Computed values

one Hf atom filling a single Ni vacancy 1.7 Å beneath the Ni/Si-terminated (111) facet of NiSi, axes b < a < c, Hf relaxes off the site; r²SCAN+rVV10 on rescaled rev-vdW-DF2 geometries (remark: the same calculation in rev-vdW-DF2 missed its lab check on pure metals; a host atom moved far off its site); Hf-on-Ni substitutional formation energy E_form with chemical potentials from the elemental solids (Ni ferromagnetic) 0.86 eV
Pt_Ir in IrSi(011) (Si-terminated, site depth 0.6 Å), axes b < a < c; rev-vdW-DF2 (remark: this method missed its lab check on pure metals); reaction energy ΔE for host + Pt(s) → Pt-substituted host + Ir(s) -0.46 eV; impurity segregation energy, E(this site) − E(same site type 3.5 Å deep) -0.15 eV
substitutional In on one Si site 2.5 Å below the Si-terminated (112) surface of tetragonal MoSi₂; BEEF-vdW on rescaled rev-vdW-DF2 geometries (remark: the same calculation in rev-vdW-DF2 missed its lab check on pure metals); energy change on replacing one silicon atom with indium drawn from gaseous InH₃ less 3/2 H₂, the removed atom going to solid silicon 0.66 eV; impurity segregation energy, E(this site) − E(same site type 4.4 Å deep) 0.28 eV
B_Sc defect 4.9 Å beneath the Al/Sc-terminated (111) surface of Al₃Sc, B relaxes off the site; RPBE on rescaled rev-vdW-DF2 geometries (remark: the same calculation in rev-vdW-DF2 missed its lab check on pure metals); energy change on replacing one scandium atom with boron drawn from gaseous BH₃ less 3/2 H₂, the removed atom going to solid scandium 2.87 eV